m-hafnium oxide, zirconium–hydrogen complex (Zr(Hf)–H(i)), charge 0, spin 1/2, about C1 symmetry, nucleus: O with 3 Hf at 2.13 to 2.26 Å and 1 Zr at 2.17 Å, 2.17 Å from the atom with the most spin / DFT-HSE06 (remark: this charge is never the stable one) / ¹⁷O isotropic hyperfine coupling constant 0.16 MHz / ¹⁷O anisotropic hfi parameter (A∥ − a)/2 -6.88 MHz / Voronoi spin population of the atom 0.077 electrons / p-orbital spin population in the atom's PAW sphere 0.018 electrons